Calculated properties

With rev-vdW-DF2//r2SCAN+rVV10, we obtain for the reaction Cu(hfac)2 → Cu(hfac)* + hfac* (Cu(hfac)2 = bis(hexafluoroacetylacetonato)copper) at a full inhibitor layer of aniline (bound by aniline → C6H6N* + ½ H2; 1.9 per nm²), less one molecule per cell, on clean (0001) surface of ruthenium (lateral cell area: 1.57 nm²) (remark: not checked against measurements) a final-state energy with products adsorbed, relative to reactants at infinite separation of -3.77 eV.
With transition-state theory on r2SCAN+rVV10, we obtain for the reaction O-H* + Ru(EtCp)2 → O-Ru(EtCp)* + EtCpH (Ru(EtCp)2 = bis(ethylcyclopentadienyl)ruthenium) at a full inhibitor layer of (dimethylamino)dimethyl(3,3,3-trifluoropropyl)silane (bound by SiMe2(C2H4CF3)(NMe2) + H* → SiC5H10F3* + C2H7N; 2.1 per nm²) on amorphous SiO2 with 4.1 OH per nm² (1.45 nm² cell, gas at 10 Pa) (remark: not checked against measurements; an unconfirmed saddle; one patch of a glass that a learned potential made; the separated products may be too high; the slab has a lower form; with estimated vibrations) a log10 of net reaction events per site per second at 150 °C, disregarding competing reactions of -27.7, a log10 of net reaction events per site per second at 250 °C, disregarding competing reactions of -23.0 and a log10 of net reaction events per site per second at 350 °C, disregarding competing reactions of -19.8.
Calculations on tricarbonyl(1,3-cyclohexadiene)ruthenium adsorbed on a full inhibitor layer of trimethoxy(propyl)silane (bound by Si(nPr)(OMe)3 → SiC5H13O2* + CH3O*; 1.7 per nm²), less one molecule per cell, on bare TiN(100) (1.78 nm² cell, gas at 10 Pa) with transition-state theory on r2SCAN+rVV10 (remark: not checked against measurements; with estimated vibrations) yield a log₁₀ of the equilibrium fractional surface coverage of the undissociated molecule at 250 °C, reactions excluded of -5.2.
With transition-state theory on rev-vdW-DF2//r2SCAN+rVV10, we obtain for the reaction BuSH → SBu* + H* (by S-H scission; BuSH = butanethiol) on surface-hydroxylated ($\bar{1}$11)-oriented monoclinic HfO$_{2}$ carrying 2.3 terminally bound and 2.3 bridged OH per nm² (1.31 nm² surface unit cell, gas-phase pressure of 10 Pa) (remark: this method missed its lab check on sticking probabilities; the product can fall back, so it assumes a further step that takes 1 s; with estimated vibrations) a log10 of net reaction events per site per second at 150 °C, disregarding competing reactions of -3.1, a log10 of net reaction events per site per second at 250 °C, disregarding competing reactions of -5.2, a log10 of net reaction events per site per second at 350 °C, disregarding competing reactions of -6.7 and a log10 of net reaction events per site per second at 450 °C, disregarding competing reactions of -7.7.
With r2SCAN+rVV10, we obtain for (2,4-dimethylpentadienyl)(ethylcyclopentadienyl)ruthenium adsorbed on a full inhibitor layer of acetic acid (bound by AcOH → C2H3O2* + ½ H2; 6.7 per nm²), less one molecule per cell, on clean (111) surface of copper (lateral cell area: 1.48 nm²) (remark: not checked against measurements) a non-dissociative adsorption energy (negative if bound) of -0.76 eV.
With transition-state theory on r2SCAN+rVV10, we obtain for the reaction [C6H5O]* + Hf(NMe2)4 → NMe2* + [C6H5O]Hf(NMe2)3* (Hf(NMe2)4 = tetrakis(dimethylamido)hafnium) at a full inhibitor layer of phenol (bound by phenol → C6H5O* + ½ H2; 2.7 per nm²) on clean (110) surface of tungsten (1.48 nm² surface unit cell, gas-phase pressure of 10 Pa) (remark: not checked against measurements; an unconfirmed saddle; with estimated vibrations) a log10 of the first-order pre-exponential factor for reaction of the adsorbed species in s⁻¹ at 250 °C of 8.5 and a base-10 logarithm of the unimolecular rate constant from the adsorbed state in s⁻¹ at 250 °C of -2.7.